First-principles data

When Ge_Se in γ-indium monoselenide in R3m, No. 160 (3a site, CN = 3 (In), d_avg = 2.65 Å) is calculated with r²SCAN+rVV10 (remark: this charge state isn't settled), the distance from the Ge atom to its nearest neighbour, In (charge 0) is 2.57 Å and the displacement of the Ge atom from the lattice site (charge 0) is 0.11 Å.